* K3HCl2 (P-3m1), -0.75% uniaxial strain along [11-20]: r2SCAN average volume per atom 28.5 Å^3/atom